Computed values

At the r2SCAN meta-GGA level, a (10-10)-oriented Y3NiIn5 surface (space group #189) (6.4 Å slab) shows a mean nearest-neighbor separation of 2.844 Å, a geometric slab thickness excluding atomic radii of 4.984 Å and a minimum nearest-neighbour distance of 2.712 Å. At the HISS level, a nanosheet of TaW2S4Se2 (space group #8) (2-layer) shows a DOS within ~0.2 eV of E_F of 0.245 states/eV per atom. According to r2SCAN meta-GGA, a neutral Na-on-K antisite in K2NaCoN6O12 (space group Fm-3) (44-atom cell) has an average nearest-neighbor outward relaxation at the defect site of -0.044 Å and a displacement d_max of the most displaced host atom of 0.058 Å. According to r2SCAN meta-GGA, a (0 1 0)-oriented CsS3 surface (space group #2) (9.1 Å slab) has a surface energy γ of 0.11 J/m². At the r²SCAN+SOC level, Ba2AuIn4Ge3 (space group #115) shows a DOS within ~0.4 eV of E_F of 0.351 states/eV per atom. According to HSE06 hybrid DFT, a (0 1 0)-oriented Sr4Ca3Au2 surface (space group #12) (8.3 Å slab) (remark: doubtful: it includes the strain energy of another functional's geometry) has a surface energy γ of 0.44 J/m². At the PET-OMat-S (machine-learned potential) level, Ti4Hf2Ir4Co2AlGa3 (space group #42) shows a formation energy per atom of -0.62 eV atom⁻¹. At the r²SCAN+rVV10 level, Re substituting for Ge in Ge2As2Te5 (space group P-3m1) (12.5% Re) (remark: doubtful: the moment doesn't fit the electron count, so bands are partly filled on this k-mesh) shows a net spin magnetic moment per cell of 1.433 μB and a largest local magnetic moment (spin contribution) of 1.036 μB. According to r2SCAN meta-GGA, a (1 1 0)-oriented MnCu2Ga surface (space group #225) (6.2 Å slab) (remark: doubtful) has a DOS spin polarization near E_F of -7.29 %. At the r2SCAN meta-GGA level, a substitutional antimony impurity at the sulfur site (Sb_S) in Ti2N2S (space group #194) (1 out of 6) shows a lattice parameter a of 3.397 Å, a lattice parameter c of 12.49 Å, a doped-site bond distance d_avg, averaged over the 12 nearest neighbours of 2.955 Å and a lattice volume change on a per-atom basis of 3.428 %. At the r²SCAN+D3(BJ) level, Zn4SbP3I4 (space group #8) shows a reflectance (589 nm) of 22.73 %, a refractive index at 589 nm of 2.811, an extinction coefficient k at 589 nm of 0.163, a refractive index at 193 nm of 1.664 and an extinction coefficient k at 193 nm of 1.828. According to r2SCAN meta-GGA, a substitutional nitrogen impurity at the carbon site (N_C) (site 1 of 2) in Hf4AlC3 (space group #194) (16.7% N doping) has a DOS within ~0.4 eV of E_F of 0.264 states/eV per atom. According to DFT (PBEsol), a (1 1 1)-oriented BaBi3 surface (space group #221) (11.7 Å slab) has an electron work function of 3.29 eV. At the r2SCAN meta-GGA level, the (110) surface of V5MoFe4 (space group P4/mmm) (4.1 Å film) (remark: doubtful) shows a computed bandgap of 0.00 eV. At the HISS level, the (010) surface of Y4ZnGa3 (space group Imm2) (10.7 Å film) shows an electron work function of 3.45 eV. At the r²SCAN-L level, Lu5Sc3C6 (space group P1) (remark: doubtful: it includes the strain energy of another functional's geometry) shows a formation energy per atom of -0.55 eV atom⁻¹. According to HSE06 hybrid DFT, a (1 0 0)-oriented In3Al2P2As3 surface (space group #44) (6.2 Å slab) has a surface energy γ of 0.73 J/m². At the PBEsol+U+SOC level, a substitutional manganese impurity at the copper site (Mn_Cu) (6-fold site) in AuBe5-type GdCu5 (1 out of 20) shows a DOS within ~0.4 eV of E_F of 0.464 states/eV per atom, a net spin magnetic moment per cell of 32.09 μB, a largest local magnetic moment (spin contribution) of 6.881 μB and a largest orbital moment magnitude on any atom of 0.003 μB. According to DFT (PBEsol), a substitutional hafnium impurity at the yttrium site (Hf_Y) (next to 12 Y) in CaY3 (space group #187) (1 out of 27) has a DOS within ~0.4 eV of E_F of 1.603 states/eV per atom. According to PET-OMAD-S (machine-learned potential), Pd2AuCu3 (space group #123) has a cell volume per atom of 13.3 Å^3/atom. According to HSE06 hybrid DFT, a neutral missing tantalum atom (v_Ta) in Ta4CuGa (space group #97) (24-site supercell) has a DOS within ~0.4 eV of E_F of 0.581 states/eV per atom. At the HISS level, Ti2Pt2InBi (space group #122) shows a computed E_g (direct) of 1.185 eV. According to rev-vdW-DF2, a (11-20)-oriented Hf2GaC surface (space group #166) (8.1 Å slab) (remark: doubtful: it includes the strain energy of another functional's geometry) has a surface energy γ of 2.68 J/m². At the PET-OMAD-S+D3(BJ) (machine-learned potential) level, a neutral Te vacancy (site 3 of 3) in InGa7Te3Se5 (space group P3m1) (48-atom cell, from the pure elements) shows an E_f of 0.37 eV.